DFT results

| Crystal | Case | Functional | Remark | Minimum bond distance r_min(O–Ru) [Å] | Longest O–Ru bond length [Å] | Oxygen–aluminum bond distance to the adsorbate [Å] |
|---|---|---|---|---|---|---|
| (2×2)-O_hcp/Ru(0001) at θ_O = 0.25 | surface O atom (bonded to 3 Ru, and to Al of the adsorbate; 0.2 Å above the adsorbate-free surface's top heavy atom) beside reacted AlHMe2 (split into CH4Al (on O and Ru) and CH3 (on Ru)), at a coverage of 0.99/nm² | r2SCAN+rVV10 | other products may be lower | 2.11 | 2.13 | 1.84 |